Simulation summary

PBE run on MoO8TiV2 (Cmmm) finished: near-Fermi-level density of states (DOS, window half-width ≈ 0.4 eV) = 0.512 states/eV per atom, electron spin polarization in an energy window around EF = 72.58 %, largest on-site spin moment = 1.316 μ_B
PBE run on Fe3Ni5Zn2 (P4/mmm) finished: cell volume per atom = 11.6 Å3/atom
PBE+D3(BJ) run on MoS4W (P-3m1), biaxially strained by +1.5% in the (0001) plane finished: cell volume per atom = 17.8 Å3/atom
LDA run on InScN2 (P3m1), P3m1 order with 50% unlike pairs finished: lattice constant a = 3.505 angstrom, c-axis length = 10.78 angstrom, density = 5.438 g cm⁻³, average distance from each atom to its closest neighbor = 2.090 angstrom